DFT results

Q: What does HSE06 on r²SCAN geometries give for an In atom (bonded to 5 O; 2.85 Å from the defect) at interstitial H (charge -1; as a hydroxyl; nearest metals Zn at 2.3 Å, Zn at 2.7 Å, Zn at 2.7 Å, Ga at 2.8 Å and In at 2.8 Å) in amorphous In-Ga-Zn-O (In:Ga:Zn = 1:1:4) (remark: such values missed their lab check, which had only other elements; a learned potential made the glass; metals trap two of the electrons, and in HSE06 such forms are almost never as stable as charge +1; includes a lasting rearrangement of the glass)?
A: The quadrupole coupling C_Q of ¹¹⁵In is -222 MHz.